CsCl-type LaIn [Pm-3m], (110) surface by r2SCAN+rVV10 -> surface energy γ 0.98 J m-2
K4MoO5 [P-1] by HSE06 -> theoretical bandgap energy 4.35 eV
AuBO$_{3}$ [P6$_{3}$/mmc] by HSE06 -> theoretical bandgap energy 2.15 eV
zinc-blende GaSb [F-43m], (311) surface by r2SCAN+rVV10 -> surface energy γ 0.76 J m-2
(−1, −1)%-strained hexagonal BN with atoms B(0,0), B(1,-1), B(2,0), N(-1,-1), N(0,0) and N(1,-1) replaced by C, N(-1,-2) by O and B(0,-1) by Be by r2SCAN Berry phase and orbital centroids -> Δμ 26.2 D
Th2Ni6Ru2P [Amm2] by r2SCAN -> volumetric mass density 10.68 g/cm^3, energy relative to competing phases 22 meV/atom, cohesive energy of the solid 5.60 eV per atom, Fermi-level density of states 0.71 per eV per atom
SrAuBi [P4/nmm] by r2SCAN+rVV10 -> E$_{form}$ -0.71 eV per atom
Ag$_{3}$NbSe$_{4}$ [P$\bar{4}$3m], neutral V$_\text{Se}$, Se-rich chemical potentials by r2SCAN+rVV10 -> E$_{f}$ 2.34 eV
LaPtGe2 [Immm] by r2SCAN -> average volume per atom 20.9 Å³/atom
Y$_{5}$IrPt$_{2}$As$_{2}$ [Cmcm] by r2SCAN+rVV10 -> volumetric mass density 8.55 g/cm^3, energy relative to competing phases 51 meV/atom, cohesive energy of the solid 6.15 eV per atom, Fermi-level density of states 0.39 per eV per atom
Pt/Ni/Ru(0001) at 150 °C by PBE -> minimum exchange energy with the second layer 0.33 eV, ν$_{M}$–CO (atop) 472 cm^-1, thermal desorption temperature 375 K, Θ_CO 0.25 ML
Cu on Pd(100), at 345 K and 0.001 ML/s by PBE hop and exchange barriers with kinetic Monte Carlo -> fraction of atoms exchanged into the seed layer 0.8 %
Ti$_{3}$SiC$_{2}$ MAX phase(0001) by PET-MAD, on a structure that it relaxed and DFT didn't -> MLIP adsorption energy E$_{ads}$ of Cl at the MLIP-relaxed geometry -3.65 eV, ΔE$_{ads}$ of OH (ML potential for both geometry optimisation and energy) -3.04 eV, difference in adsorption energies (Cl minus OH) from geometry optimisation with a machine-learned force field -0.60 eV
BaAg$_{2}$Ge$_{2}$(112) [I4/mmm] by PBE -> surface energy γ 0.60 J m-2
Nb$_{4}$NiSn$_{2}$Si [I4/mcm] by r2SCAN -> E$_{form}$ -0.40 eV per atom
rock-salt KCl [Fm$\bar{3}$m] by r2SCAN -> optical dielectric constant calculated with r2SCAN 2.28; vs experiment: electronic permittivity 2.19